{"formula": "cubic Co2 Mn1 Sn1", "sg": "No. 225", "case": "+3% [110] uniaxial strain, lateral dimensions fixed", "xc": "HSE06 hybrid DFT", "remark": "doubtful", "strain energy E_s [meV/atom]": 7.972, "axial stress under uniaxial loading (tensile positive) [GPa]": 4.839}
{"formula": "orthorhombic Ir2 Pt1", "sg": "No. 71", "xc": "HISS+SOC", "theoretical band-gap energy [eV]": 0.0}